DFT results

1. Nb10Ge7 [P-31m]: r²SCAN plasma frequency ω_p 2.7 eV, Fermi velocity v_F (rms) 0.30 ×10⁶ m/s, total DOS at the Fermi level (both spins) 0.55 per eV per atom, λ 0.53, transport electron-phonon coupling constant 0.53, phonon energy ħω where cumulative λ_tr(ω) reaches λ_tr/2 17 meV